Calculations on a substitutional boron atom in diamond-cubic germanium (Fd-3m) (charge -1) with HSE06 (remark: from a small supercell, whose images affect the defect strongly) yield a distance from B to Ge (the 4 nearest Ge) of 2.16 Å and a stretching force constant between B and Ge (the 4 nearest Ge) of 5.7 eV/Å².
Calculations on boron replacing silicon in zinc-blende Ge0.5Si0.5 (ordered model, charge -1) with HSE06 yield a distance from B to Ge (the 4 nearest Ge) of 2.15 Å and a stretching force constant between B and Ge (the 4 nearest Ge) of 6.1 eV/Å².